Simulation summary

BiGaSO6 (P312) | r²SCAN+D3(BJ) | cell volume per atom 11.2 A^3/atom
MgO₂Rb₂ (Ibam, no. 72) | DFT-PBEsol | cell volume per atom 18.7 A^3/atom
In2GaSe3 (C2/m) | HSE06+D3(BJ) | cell volume per atom 26.3 A^3/atom
ordered Cd₀.₅Hg₀.₅Se₀.₅Te₀.₅ (Pm, no. 6), -0.8% uniaxial strain along [001] | Stillinger-Weber (force field) | cell volume per atom 30.7 A^3/atom